Simulation summary

Calculations on breakdown of CH2C(O)CHCCCH already adsorbed on rhodium (100) into CH2C(O)CHCC* and CH* with harmonic transition-state theory on optB88-vdW//rev-vdW-DF2 (remark: the same calculation in rev-vdW-DF2 missed its lab check on barriers) yield a log₁₀ of the forward rate constant k_f (s⁻¹) at 200 °C of 3.7, a log₁₀ of the forward rate constant k_f (s⁻¹) at 300 °C of 5.3, a log₁₀ of the forward rate constant k_f (s⁻¹) at 400 °C of 6.4 and a 300 °C reverse rate constant per site at unit coverages, log10(k/s⁻¹) of -0.4.